DFT results

monoclinic Ca₂MgTe₃ (C2/m) by the Bethe-Salpeter equation (on r2SCAN's bands) -> Bethe-Salpeter binding energy E_b of the first singlet exciton 0.198 eV
Li7Ag32AuF40 (P1) by r²SCAN -> modulus of rigidity 14 GPa, Young's modulus 39 GPa
tetragonal Ba₂CuUO₆ (I4/m), (112) surface, on: anion by r²SCAN -> H adsorption energy at an anion site -1.17 eV
Ca7MgMn15BeP16 (P1), carriers: electrons by HSE06 (remark: without spin-orbit coupling) -> minimum vertical separation between the two lowest conduction bands near the CBM (HSE06, up to 5 eV) 0.12 eV
hexagonal Fe₃AlTe₂ (P6₃/mmc) by r²SCAN (remark: the magnetic order is undecided) -> net magnetization 1.23 μB/atom
orthorhombic RhPO₄ (Imma) by TASK -> calculated difference between the minimum direct gap and the fundamental gap with the TASK functional 0.03 eV
rhombohedral Sn₅Sb₆ (R3̄m) by r²SCAN -> modulus of rigidity 17 GPa, Young's modulus 46 GPa
Ni9SiTe2 (I4/mmm), (102) surface, no spin by r²SCAN -> vacuum work function 4.46 eV